Calculated properties

When SrBi6O4(PO4)4 (space group P-1) is calculated with r2SCAN, the P–O nearest-neighbor distance is 1.54 Å, the Bi–O nearest-neighbor distance is 2.12 Å and the Sr–O nearest-neighbor distance is 2.52 Å.

When Cu2FeGeSe4 (space group I-42m) is calculated with r2SCAN, the Cu–Se nearest-neighbor distance is 2.40 Å, the Ge–Se nearest-neighbor distance is 2.42 Å and the Fe–Se nearest-neighbor distance is 2.45 Å.